Formula	Theory	Remark	Ru-C distance in the transition state (breaking bond) [Å]	Magnitude of the transition state's imaginary frequency (rigid slab) [cm-1]	Net Bader charge on the adsorbate in the transition state [e]	Zero-point correction to the forward barrier [eV]
reaction Ru(C2H4)Cp(CO)2* → RuCp(CO)2* + C2H4* on Ru(10-15)	rev-vdW-DF2	the saddle is mainly another motion than the bond's breaking	2.53	65	-1.41	-0.01